Simulation summary

Q: What does r2SCAN meta-GGA give for C and V on each other's sites in V8C7 [P4332] (charge: 0) (remark: ends as another defect, in which an exchanged atom lies far from the site that it was given)?
A: The formation energy of a pair of neighbouring anti-site defects is 9.02 eV.

Task: estimate the r2SCAN with HSE06 band edges result for the O vacancy in hexagonal silver aluminate (AgAlO2) [P6_3/mmc, #194] (remark: further charges may be stable).
Answer: no. of unpaired e⁻ (charge +2) 0.00, no. of unpaired e⁻ (charge +1) 1 and no. of unpaired e⁻ (charge 0) 0.00

Task: estimate the HSE06 hybrid DFT result for S vacancy in CuZn3InS5 [P1] (site 1a at 0.37 0.2 0.4) (remark: further charges may be stable).
Answer: trap level Et − Ev (2+/0) 1.01 eV and trap depth Ec − Et (2+/0) 1.16 eV

Q: What does r2SCAN with HSE06 band edges give for Al on the Zn site in hexagonal zinc oxide (ZnO) [P6_3mc, #186] (site 2b at 1/3 2/3 0.17)?
A: The trap level Et − Ev (1+/0) is 2.41 eV and the trap depth Ec − Et (1+/0) is 0.03 eV.
In experiments on ZnO (wurtzite, P63mc), the defect level below the conduction band is 53 meV, or 0.053 eV (for Al, donor, Zn site) and the defect level below the conduction band is 51.6 meV (for Al, donor, Zn site, liquid-helium temperature).

Task: estimate the r2SCAN+rVV10 with HSE06 band edges result for Mg on the Al site in monoclinic Al2InSb3 [Cc, #9] (site 4a at 0.0 0.25 0.5, in the growth that favours it most).
Answer: formation energy ΔEf with the Fermi level at the center of the bandgap 0.11 eV

Q: What does r2SCAN meta-GGA give for the (100) surface plane of tetragonal barium zirconate (BaZrO3) [I4/mcm, #140] (O termination above BaZrO)?
A: The calculated band gap at the surface is 3.74 eV.

Q: What does r2SCAN with HSE06 band edges give for the Zn vacancy in orthorhombic CZTS (Cu2ZnSnS4) [Pmn2_1, #31] (in the growth that favours it most) (remark: further charges may be stable)?
A: The formation energy ΔEf with the Fermi level at the center of the bandgap is 1.26 eV.

Q: What does r2SCAN with HSE06 band edges give for F on O's site in BaSbO2Cl [Cmcm] (remark: further charges may be stable)?
A: The trap level Et − Ev (1+/1-) is 2.72 eV and the trap depth Ec − Et (1+/1-) is 1.26 eV.

Q: What does r2SCAN+rVV10 give for the (010) surface plane of triclinic C9H11Cd2NO13 [P-1, #2] (half a plane of H2O2 termination above H, from the bulk band edges)?
A: The ionization potential (IP) is 7.37 eV.

Task: estimate the HSE06 hybrid DFT result for the (110) surface plane of monoclinic Al2Sr3As4 [C2/c, #15] (Sr termination above As, from the bulk band edges).
Answer: electron affinity χ 1.62 eV

Q: What does HSE06 hybrid DFT give for the (20-1) surface of Si2SeS3 [Cm] (ending in S over Se, from the bulk band edges)?
A: The electron affinity χ is 3.11 eV.

Task: estimate the r2SCAN with HSE06 band edges result for P on the Si site in bridgmanite (magnesium metasilicate) [Pnma, #62].
Answer: trap level Et − Ev (1+/1-) 5.64 eV and trap depth Ec − Et (1+/1-) 2.29 eV

Q: What does HSE06 hybrid DFT give for the (110) surface plane of cubic Bi4Au3Nd3 [I-43d, #220] (2 Bi termination above NdAu, from the bulk band edges) (remark: 4f levels left out)?
A: The ionization potential (IP) is 4.88 eV.

Task: estimate the HSE06 hybrid DFT result for Ge on Zr's site in CaZrGeO5 [P-1] (site 1a at 0 0 0).
Answer: trap level Et − Ev (1+/0) 0.91 eV and trap depth Ec − Et (1+/0) 4.76 eV

Q: What does r2SCAN with HSE06 band edges give for a Cu-on-Sc antisite in trigonal InScCu2O4 [P-3m1, #164] (remark: further charges may be stable)?
A: The no. of unpaired e⁻ (charge 0) is 2 and the no. of unpaired e⁻ (charge -1) is 1.

Q: What does r2SCAN with HSE06 band edges give for Mg on Ga's site in Cu2Ga2TeS3 [C2] (in the growth that favours it most)?
A: The formation energy ΔEf with the Fermi level at the center of the bandgap is 0.30 eV.

Q: What does r2SCAN+rVV10 with HSE06 band edges give for orthorhombic ThBaBr6 [Pmma, #51] (remark: only lower bounds)?
A: The EC − EF at the n-type dopability limit is 0.24 eV.

Q: What does r2SCAN meta-GGA give for the neutral Al vacancy in orthorhombic AlScN2 [Pmc2_1, #26] (Al-rich)?
A: The formation energy before relaxation is 10.24 eV and the ΔM_tot is 1 Bohr magnetons.

Task: estimate the r2SCAN+rVV10 with HSE06 band edges result for Sn on As's site in Sr3As4 [Fdd2] (site 16b at 0.09 0.5 0.0).
Answer: trap level Et − Ev (0/1-) 0.61 eV and trap depth Ec − Et (0/1-) 0.54 eV

Q: What does HSE06 hybrid DFT give for the (1110) surface plane of tetragonal Cd4MgTe5 [I-4m2, #119] (Cd4MgTe5 termination above Cd4MgTe5, from the bulk band edges)?
A: The ionization potential (IP) is 5.85 eV.

Q: What does r2SCAN+rVV10 with HSE06 band edges give for Pr on the Ba site in orthorhombic Ba5Se4S [Immm, #71] (site 2a at 0 0 0, in the growth that favours it most)?
A: The formation energy ΔEf with the Fermi level at the center of the bandgap is -0.75 eV.

Task: estimate the r2SCAN+rVV10 result for the neutral Se vacancy in tetragonal AlHg2CuSe4 [I-4, #82] (Se-rich) (remark: ends as Hg on Se's site beside a vacancy of Hg).
Answer: energy of formation 2.10 eV

Task: estimate the HSE06 hybrid DFT result for F on the O site in 3R-CuLaO2 (remark: further charges may be stable).
Answer: trap level Et − Ev (1+/1-) 2.86 eV and trap depth Ec − Et (1+/1-) 1.00 eV

Task: estimate the r2SCAN with HSE06 band edges result for interstitial H in Y2Si2O7 [P21/m].
Answer: trap level Et − Ev (1+/1-) 4.12 eV and trap depth Ec − Et (1+/1-) 2.95 eV